SrCaN4 (C2), at 2 GPa by M11-L → electronic density of states near the Fermi level (within about 0.2 eV) 0.455 states/eV per atom